Compound & Case & Theory & Remark & Areal density of contacts between oxygen in the film and zirconium in the electrode [per nm²] & Closest O(film)···Zr(electrode) contact [Å] & Mean separation of film O and electrode Zr atoms in contact across the interface [Å] & Areal density of contacts between zinc in the film and zirconium in the electrode [per nm²] & Closest Zn(film)···Zr(electrode) contact [Å] & Mean separation of film Zn and electrode Zr atoms in contact across the interface [Å] \\
\hline
a shorted capacitor of wurtzite Zn0.67Mg0.33O (0001) between N-ended ZrN(111) electrodes & 8 cation planes thick, ordered alloy with zigzag chains of the rarer cation, rock-salt ZrN strained to fit the film, abrupt single-domain model, at the interface that the polarization points away from & r2SCAN+rVV10 & not checked against measurements; an electrode reconstructed & 11.0 & 2.24 & 2.29 & 7.3 & 2.96 & 2.96 \\